{"compound": "zinc-blende AlAs", "space_group": "F-43m", "system": "Be on Al's site, charge -1", "method": "r²SCAN", "off-center displacement of Be [Å]": 0.00}
{"compound": "zinc-blende BP", "space_group": "#216", "system": "Be on the B site (Be_B), charge -1", "method": "r²SCAN", "off-center displacement of Be [Å]": 0.00}